DFT results

crystal; space group; case; functional; remark; result
bare hexagonal La2O3(0001); -; "etch step *OH + *OH → *O + H2O(g) (H2O forming from OH and a neighbouring OH; once the site has reacted with 2 HBr), simulation box with 1.20 nm² in-plane area"; rev-vdW-DF2//r²SCAN+rVV10; "not checked against measurements; the initial surface may have a lower form; the product is barely a minimum"; reaction energy (to the adsorbed products, before desorption) 1.06 eV
polar Pca2_1 Hf0.5Zr0.5O2(001) slab between two ZrN(110) electrodes held at the same potential; -; 8-cation-plane film, ordered alloy, ZrN (rock salt) strained in-plane to the film, abrupt interfaces, single domain, P referenced to cubic fluorite, plane 1 at the interface P points away from; r²SCAN+rVV10; "not checked against measurements; the electrode is strained by up to 6.4%; an electrode reconstructed"; "mean cation Bader charge in cation plane 7 2.63 e; mean cation Bader charge in cation plane 8 2.44 e"
hydroxylated rutile SnO2(110), with 4.7 terminal OH and 4.7 bridging OH per nm²; -; ordered monolayer of the aminosilane C10H17NSi (O-H* + R-SiMe2(NMe2) → O-SiMe2R* + HNMe2, R = phenyl), 3.11 molecules per nm², 2 per cell; optB88-vdW on rev-vdW-DF2 geometries; "not checked against measurements; sensitive to the slab's thickness"; reaction energy per molecule (from the uncoated surface and the gas, negative if favourable) -0.61 eV
amorphous indium gallium zinc oxide with an atomic ratio of In:Ga:Zn = 3:2:1; -; "O atom (of a hydroxyl; neighbours Ga at 1.93 Å (which has 4 O), In at 2.33 Å (6 O), In at 2.60 Å (6 O); H at 0.973 Å; 0.97 Å from the defect) at interstitial H (charge +1; as a hydroxyl; nearest metals Ga at 2.4 Å, Zn at 2.7 Å, In at 2.7 Å, Ga at 2.8 Å and In at 3.2 Å)"; LAK with a full core hole on r²SCAN geometries; "such values missed their lab check; a learned potential made the glass"; "shift of the onset of the O K-edge absorption (relative to the same atom without the defect) 2.02 eV; shift of the centroid of the O K-edge absorption (relative to the same atom without the defect) 0.78 eV"
Ir; Fm-3m; cleavage through a sheet of Se on Ir sites in the (111) plane, 3.91 Se atoms/nm² (1 per 4 primitive surface cells), charge-neutral supercell, cleaved between atomic layers 2.22 Å apart; DFT-r2SCAN; -; "rigid separation energy (at a rigid opening of 0.25 Å) 0.423 J/m²; rigid separation energy (at a rigid opening of 0.45 Å) 1.038 J/m²; rigid separation energy (at a rigid opening of 0.65 Å) 1.658 J/m²; rigid separation energy (at a rigid opening of 0.9 Å) 2.318 J/m²; rigid separation energy (at a rigid opening of 1.4 Å) 3.185 J/m²; rigid separation energy (at a rigid opening of 2.2 Å) 3.760 J/m²"
amorphous ternary oxide containing indium and zinc in a mole ratio of 1 to 5; -; "Zn atom (bonded to 4 O; 3.21 Å from the defect) at an O vacancy holding two H (charge 0; as two H on metals; the missing O was bonded to 2 In and 2 Zn; nearest metals Zn at 2.1 Å, Zn at 2.1 Å, In at 2.2 Å, In at 2.8 Å and Zn at 3.2 Å)"; HSE06 on r²SCAN geometries; "such values missed their lab check; a learned potential made the glass"; quadrupole coupling C_Q of ⁶⁷Zn 17.2 MHz
Si-H bond cleavage in SiH2(CH3)-H, a cluster model of H-rich SiC or SiCO, by aqueous OH⁻; -; associative pathway, 3 additional explicit waters, etchant concentration 1 mol/L; PBE0-D3(BJ)/SMD//B3LYP-D4; this method missed its lab check; "Gibbs energy barrier at 25 °C (largest rise from the reactants or any minimum reached first) 66.1 kJ/mol; log10 of the Eyring rate per bond in s⁻¹ (25 °C, 1 mol/L of etchant) 1.2"
diamond-cubic Ge; Fd-3m; C on Ge's site next to interstitial F, at the measured lattice, charge -1, C2v symmetry; DFT-PBEsol; the cell may be too small; "mean distance from C to 4 Ge neighbours (for the defect's C, 64-site cell, one k-point) 2.101 Å; mean distance from F to 2 Ge neighbours (for the defect's F, 64-site cell, one k-point) 2.163 Å"